Calculated properties

YCl, sheet, +2.4% biaxial strain in its plane by PET-OMat-S (machine-learned potential) => energy relative to the unstrained structure 8.091 meV per atom, mean in-plane stress (σxx + σyy)/2 (negative in compression) 1.675 N/m